We ran optB88-vdW//r2SCAN+rVV10 on the reaction O-H* + Si(nPr)Cl3 → O-Si(nPr)Cl2* + HCl (Si(nPr)Cl3 = trichloro(propyl)silane) on OH-terminated amorphous SiO2 (4.1 OH nm⁻²) (1.45 nm² periodic slab model) (remark: not checked against measurements; one patch of a glass that a learned potential made; the slab has a lower form) and found that its E(adsorbed products) − E(separated reactants) is -1.16 eV, its energy of the separated products relative to the separated reactants is -0.62 eV, its reaction energy between isolated reactants and isolated products, surface annealed is -0.78 eV and its energy cost of desorbing the volatile by-product is 0.54 eV. We ran rev-vdW-DF2//r2SCAN+rVV10 on the reaction Si-H* + SiMe3(NMe2) → Si-SiMe3* + HNMe2 (SiMe3(NMe2) = (dimethylamino)trimethylsilane) on Si(100)-(2×1), with one NH2 and one H on each dimer, and every NH2 on the same side of the row (1.18 nm² cell) (remark: not checked against measurements) and found that its E(adsorbed products) − E(separated reactants) is -0.30 eV, its energy of the separated products relative to the separated reactants is 0.08 eV and its energy cost of desorbing the volatile by-product is 0.38 eV. We ran RPBE//rev-vdW-DF2 on the reaction HCOO* → CO2* + H* on Rh(211) (remark: not checked against measurements) and found that its reaction energy E_rxn, non-interacting separate adsorbates is 0.53 eV. When the reaction Si-N + H2S → Si-SH + H-N of one molecule with one Si-N bond in Si3N4 glass (one bond selected for low ETS, r = 1.78 Å, CN(attacked Si) = 4 N, CN(leaving N) = 3 Si, θ(Si–N–Si) = 116° and 125° relative to the bond) is calculated with rev-vdW-DF2 on r2SCAN+rVV10 geometries (remark: the same calculation in r2SCAN+rVV10 missed its lab check on reaction energies; a learned potential made the glass; other bonds change too; the molecule splits at another bond first; the attacked bond doesn't fully break), the ΔE_rxn (vs. free molecule + empty glass, negative = favourable) is 2.51 eV.